DFT results

| Compound | System | Method | Remark | Result |
|---|---|---|---|---|
| inward diffusion of H at the Si-terminated tetragonal MoSi2(112) surface | 1.2 H atoms/nm², from its most stable site on the surface to that up to 2.15 Å deep | RPBE on rescaled rev-vdW-DF2 geometries | not checked against measurements | overall energy barrier without zero-point correction 1.78 eV |
| Si0.5Ge0.5(100)-(2×1), with one H on each dimer atom | etch step (*GeH)(*Si)2Si(OH) + H2O(g) → (*Si)2Si(OH)2 + *GeH2 (H2O breaking the Si-Ge dimer bond), at the Si that starts bonded to O at 1.66, Si at 2.35, Si at 2.36 and Ge at 2.47 Å, whose 2.47 Å bond breaks, 1.22 nm² cell | transition-state theory on HSE06-D3(BJ)//r2SCAN+rVV10 | r2SCAN+rVV10 missed its lab check on barriers; one random arrangement of the alloy | log10 of the forward rate per vacant site (s⁻¹) from the gas at a reactant partial pressure of 1 Torr and 25 °C -11.5; log10 of the forward rate per vacant site (s⁻¹) from the gas at a reactant partial pressure of 1 Torr and 250 °C -5.7; log10 of the forward rate per vacant site (s⁻¹) from the gas at a reactant partial pressure of 1 Torr and 600 °C -2.5; log₁₀ of the surface reaction rate constant k (s⁻¹) from the adsorbed state at 25 °C -8.0; log₁₀ of the surface reaction rate constant k (s⁻¹) from the adsorbed state at 250 °C 0.4; log₁₀ of the surface reaction rate constant k (s⁻¹) from the adsorbed state at 600 °C 4.8 |
| amorphous In-Ga-Zn-O (In:Ga:Zn = 1:2:1) | O atom (bonded to 2 In and 2 Ga; 2.45 Å from the defect) at an O vacancy holding one H (charge +1; as H on metal; the missing O was bonded to 1 In and 2 Ga; nearest metals Ga at 1.8 Å, In at 1.9 Å, Ga at 2.2 Å, Ga at 3.6 Å and Ga at 3.7 Å) | LAK on r2SCAN geometries | such values missed their lab check; a learned potential made the glass; includes a lasting rearrangement of the glass; the sign means little, as η is near 1 | C_Q(¹⁷O) -3.96 MHz |
| Ti substituting for Al at the (211) twin boundary in θ-CuAl2 | 1.36 solute atoms/nm² | LAK + Landauer transport | the same calculation in r2SCAN missed its lab check on pure metals' clean boundaries; may include another fault beside the boundary; may not be converged | increase in resistance-area product over the clean boundary 0.127 fΩ m²; AR 1.07 fΩ m²; mean electron reflection probability 50.1 %; Landauer G/A 0.4658 ×10¹⁵ S/m² |